Calculated properties

| Crystal | Symmetry | System | Functional | Result |
|---|---|---|---|---|
| MgYAu2 | P4/mmm | (110) surface, 4.8 Å film | PBEsol | WF 3.57 eV |
| MgZnGe3O8 | Cm, no. 8 | - | vdW-DF3-opt2 | theoretical maximum bandgap in the neighbourhood of the Fermi energy 2.795 eV; theoretical ε(lowest unoccupied) − ε(highest occupied) 2.795 eV |
| Rh2AgSn2 | - | (100)-oriented film, about 11 Å thick (on the ordered crystal's own axes), with Ir for the outermost Rh | LDA | WF 4.79 eV |
| (101)-oriented MnCo3Al2 surface | P4/mmm, no. 123 | 8.0 Å film | PBEsol | specific surface energy 2.98 J/m² |
| Mg2BiPO6 | Cmcm, no. 63 | P-site As, 1 in 4 | optB88-vdW | theoretical maximum bandgap in the neighbourhood of the Fermi energy 3.776 eV; theoretical ε(lowest unoccupied) − ε(highest occupied) 3.776 eV |
| Zr3GeN2 | P6_3/mmc, no. 194 | - | r2SCAN | average DOS within approximately ±0.4 eV of the Fermi level 0.329 states/eV per atom |
| YMnPdSi2 | I-4m2, no. 119 | - | r2SCAN | average DOS within approximately ±0.2 eV of the Fermi level 0.533 states/eV per atom |
| Ca4MnCu5Ni2As8 | I-42m, no. 121 | - | r2SCAN | net magnetic moment μ 0.13 μ_B/atom |